## aqueous [AlF₃(OH)]⁻ ion, tetrahedral, spin multiplicity 1
ωB97M-V/SMD//B3LYP-D4 with no outer waters results
Al-F bond order (Wiberg): 0.53
Al–OH Wiberg bond index: 0.63